{"compound": "orthorhombic InK3P2", "space_group": "Ibam", "method": "r2SCAN+rVV10", "D_calc [g/cm³]": 2.65, "decomposition energy (negative if stable) [meV per atom]": -20, "cohesive energy [eV/atom]": 2.62, "observed": "density = 2.58 g/cm³ (orthorhombic, X-ray density)"}
{"compound": "hexagonal GaP", "space_group": "P63/mmc", "method": "r2SCAN", "D_calc [g/cm³]": 4.95, "decomposition energy (negative if stable) [meV per atom]": 538, "cohesive energy [eV/atom]": 3.10, "electronic density of states at the Fermi level N(E_F) [per eV per atom]": 0.32, "observed": "GaP (zincblende, F-43m): density = 4138 kg/m³ (298 K), cohesive energy = 174 kcal/mol, or 3.77 eV per atom"}
{"compound": "hexagonal Co9Fe3Si4", "space_group": "P63/mmc", "method": "r2SCAN", "D_calc [g/cm³]": 7.76, "decomposition energy (negative if stable) [meV per atom]": 211, "cohesive energy [eV/atom]": 4.87, "electronic density of states at the Fermi level N(E_F) [per eV per atom]": 0.45}
{"compound": "LiAg2Sb", "space_group": "Fm-3m", "method": "r2SCAN", "D_calc [g/cm³]": 7.52, "decomposition energy (negative if stable) [meV per atom]": 56, "cohesive energy [eV/atom]": 2.66, "electronic density of states at the Fermi level N(E_F) [per eV per atom]": 0.08}
{"compound": "rhombohedral YVB2O6", "space_group": "R-3", "method": "r2SCAN", "D_calc [g/cm³]": 4.13, "decomposition energy (negative if stable) [meV per atom]": 18, "cohesive energy [eV/atom]": 6.78}
{"compound": "orthorhombic Ba3RbO2", "space_group": "Cmcm", "method": "r2SCAN", "D_calc [g/cm³]": 2.73, "decomposition energy (negative if stable) [meV per atom]": 41, "cohesive energy [eV/atom]": 3.90, "electronic density of states at the Fermi level N(E_F) [per eV per atom]": 0.34}
{"compound": "orthorhombic Tl2Si2O5", "space_group": "Pbcn", "method": "r2SCAN", "D_calc [g/cm³]": 5.97, "decomposition energy (negative if stable) [meV per atom]": 29, "cohesive energy [eV/atom]": 5.36}
{"compound": "Rh2As", "space_group": "Fm-3m", "method": "r2SCAN", "D_calc [g/cm³]": 10.11, "decomposition energy (negative if stable) [meV per atom]": -120, "cohesive energy [eV/atom]": 5.10, "electronic density of states at the Fermi level N(E_F) [per eV per atom]": 0.34}
{"compound": "BaGaON", "space_group": "Pbca", "method": "r2SCAN", "D_calc [g/cm³]": 6.14, "decomposition energy (negative if stable) [meV per atom]": 202, "cohesive energy [eV/atom]": 4.61}
{"compound": "trigonal Bi3CsGe2As6O24", "space_group": "P-3", "method": "r2SCAN", "D_calc [g/cm³]": 6.28, "decomposition energy (negative if stable) [meV per atom]": 6, "cohesive energy [eV/atom]": 4.29}
{"compound": "MnV2N3", "space_group": "Cmcm", "method": "r2SCAN", "D_calc [g/cm³]": 6.30, "decomposition energy (negative if stable) [meV per atom]": 72, "cohesive energy [eV/atom]": 5.52, "electronic density of states at the Fermi level N(E_F) [per eV per atom]": 0.12}
{"compound": "rhombohedral LiRb3Cl4", "space_group": "R-3c", "method": "r2SCAN+rVV10", "D_calc [g/cm³]": 2.71, "decomposition energy (negative if stable) [meV per atom]": 24, "cohesive energy [eV/atom]": 3.39}
{"compound": "hexagonal Au2Hf", "space_group": "P6222", "method": "r2SCAN", "D_calc [g/cm³]": 17.03, "decomposition energy (negative if stable) [meV per atom]": 19, "cohesive energy [eV/atom]": 4.98, "electronic density of states at the Fermi level N(E_F) [per eV per atom]": 0.19}
{"compound": "tetragonal Al2SbAs", "space_group": "I-42d", "method": "r2SCAN+rVV10", "D_calc [g/cm³]": 4.04, "decomposition energy (negative if stable) [meV per atom]": 18, "cohesive energy [eV/atom]": 3.74}
{"compound": "orthorhombic UBaO4", "space_group": "Pbcm", "method": "r2SCAN+U", "D_calc [g/cm³]": 7.49, "decomposition energy (negative if stable) [meV per atom]": -71, "observed": "density = 7.56 g/cm³ (orthorhombic, 298 K)"}
{"compound": "monoclinic Cu2AgNaO4", "space_group": "P2/m", "method": "r2SCAN+U", "D_calc [g/cm³]": 5.92, "decomposition energy (negative if stable) [meV per atom]": 51, "electronic density of states at the Fermi level N(E_F) [per eV per atom]": 0.26}
{"compound": "InO", "space_group": "I4/mmm", "method": "r2SCAN", "D_calc [g/cm³]": 5.98, "decomposition energy (negative if stable) [meV per atom]": -7}
{"compound": "rhombohedral HfBeO3", "space_group": "R-3c", "method": "r2SCAN", "D_calc [g/cm³]": 7.49, "decomposition energy (negative if stable) [meV per atom]": 125, "cohesive energy [eV/atom]": 7.08}
{"compound": "orthorhombic SiTe2", "space_group": "Pna21", "method": "r2SCAN", "D_calc [g/cm³]": 4.58, "decomposition energy (negative if stable) [meV per atom]": 36, "cohesive energy [eV/atom]": 3.14, "observed": "SiTe2 (CdI2 type, P-3m1): density = 4.39 g/cm³ (pycnometry)"}
{"compound": "Bi3FeO6", "space_group": "Cmc21", "method": "r2SCAN+U", "D_calc [g/cm³]": 8.38, "decomposition energy (negative if stable) [meV per atom]": 70}
{"compound": "cubic AlCu7", "space_group": "Fm-3m", "method": "r2SCAN", "D_calc [g/cm³]": 8.32, "decomposition energy (negative if stable) [meV per atom]": 9, "cohesive energy [eV/atom]": 3.95, "electronic density of states at the Fermi level N(E_F) [per eV per atom]": 0.25}
{"compound": "AuSbTe", "space_group": "C2/c", "method": "r2SCAN+rVV10", "D_calc [g/cm³]": 9.09, "cohesive energy [eV/atom]": 3.16}
{"compound": "cubic Ni3Sb", "space_group": "Pm-3m", "method": "r2SCAN", "D_calc [g/cm³]": 9.82, "cohesive energy [eV/atom]": 4.21, "electronic density of states at the Fermi level N(E_F) [per eV per atom]": 0.831}
{"compound": "Cd2TeO5", "space_group": "C2/c", "method": "r2SCAN", "D_calc [g/cm³]": 6.97, "decomposition energy (negative if stable) [meV per atom]": 13, "cohesive energy [eV/atom]": 3.58}